Computed values

Compound, Symmetry, System, Method, Result, experiment
orthorhombic Pt3HgCd2, Cmcm, NM calculation, DFT-r2SCAN, ΔEf -0.25 eV atom⁻¹, -
monoclinic Zn2SnSb2, C2/m, -, r2SCAN+rVV10, incompressibility 50 GPa, -
triclinic Ba2Ag2WTe5, P1, -, DFT-r2SCAN, D_calc 6.87 g/cm³; signed distance to the hull of all other phases (positive above) 40 meV per atom; crystal binding energy relative to isolated atoms 3.80 eV atom⁻¹; density of states at the Fermi level 0.08 per eV per atom, -
monoclinic Ca2MnAl3, C2, -, DFT-r2SCAN, net magnetic moment μ 0.00 Bohr magnetons per atom, -
W4Si3, I-43d, (110) surface, DFT-r2SCAN, surface energy σ 2.25 J/m2, -
calcite-type strontium carbonate, -, -, DD-RSH-CAM with spin-orbit coupling, "computed bandgap difference (lowest direct − fundamental, DD-RSH-CAM) 0.12 eV", -
tetragonal Ti4CrMnAl2, P-4m2, -, DFT-r2SCAN, incompressibility 105 GPa, -
cubic indium bismuthide, F-43m, start: r²SCAN, G0W0@r2SCAN, G0W0 quasiparticle weight at the Fermi level (r2SCAN starting point) 0.76; G0W0 band narrowing at the Fermi level (r2SCAN starting point) -10 %; occupied band width W_occ (G0W0 starting from r²SCAN) 6.03 eV, -
trigonal HgZn2In4Se9, P3m1, -, r2SCAN+rVV10, shear modulus G 16 GPa; elastic modulus 43 GPa, -
monoclinic GaAsSe, Pm, -, DFT-r2SCAN, average volume per atom 26.1 Å^3/atom, -
NiAs-type MnO, P63/mmc, -, r2SCAN+U, D_calc 5.34 g/cm³, "MnO (rocksalt, Fm-3m): density = 5.45 g/cm³"
Fe6TeO12, R-3, -, "LDA+U, by the generalised Bloch theorem", real-space period of the spiral magnetic order using the generalised Bloch theorem 12 Å, -
tetragonal MnRhO4, I4_1md, -, DFT-r2SCAN, average volume per atom 9.8 Å^3/atom, -
CaRu2O5, Pnma, no spin, DFT-r2SCAN, average volume per atom 10.7 Å^3/atom, -
orthorhombic CaNbO3F, Pna2_1, -, DFT-HSE06, net magnetic moment μ 0.00 Bohr magnetons per atom, -
monoclinic VB2O4, Cc, -, r2SCAN+U, net magnetic moment μ 0.00 Bohr magnetons per atom, -